Within transition-state theory on rev-vdW-DF2 on r2SCAN+rVV10 geometries, one HF molecule on free-standing monolayer h-BN with a four-atom hole (one N and its three neighbours) whose 6 rim atoms are replaced by O (remark: not checked against measurements; rough, by a factor of ten or more; no tunnelling) is found to have a log10 k (through-sheet barrier-crossing rate k in s⁻¹ per opening, from gas at 1 bar, 25 °C) of 0.6 and a log10 k (through-sheet barrier-crossing rate k in s⁻¹ per opening, from gas at 1 bar, 400 °C) of 3.3.
a single H2S molecule on a suspended graphene membrane with a nanopore left by one missing six-membered ring and 6 oxygen atoms replacing the rim carbons was studied in transition-state theory on rev-vdW-DF2 on r2SCAN+rVV10 geometries (remark: not checked against measurements; rough, by a factor of ten or more; no tunnelling), where its log10 k (through-sheet barrier-crossing rate k in s⁻¹ per opening, from gas at 1 bar, 25 °C) equals -14.2 and its log10 k (through-sheet barrier-crossing rate k in s⁻¹ per opening, from gas at 1 bar, 400 °C) equals -3.4.